1. PtSe2/In2Te3 heterobilayer with polar α-In2Se3-type In2Te3, (2×2)/(√3×√3)R30° supercell, polar layer strained to match, polarization pointing toward PtSe2 on its tetrahedral side: HSE06 on r2SCAN+rVV10 geometries (remark: not checked against measurements) CBM offset ΔE_CBM of PtSe2 referenced to the polar layer -0.508 eV, conduction band edge Ec of PtSe2 with respect to the vacuum level beneath the polar layer -5.089 eV
2. GaS/Ga2Te3 heterobilayer with polar α-In2Se3-type Ga2Te3, (2×2)/(√3×√3)R30° supercell, polar layer strained to match, polarization pointing toward GaS on its tetrahedral side: optB86b-vdW (remark: not checked against measurements) CBM offset ΔE_CBM of GaS referenced to the polar layer 0.460 eV, conduction band edge Ec of GaS with respect to the vacuum level beneath the polar layer -4.627 eV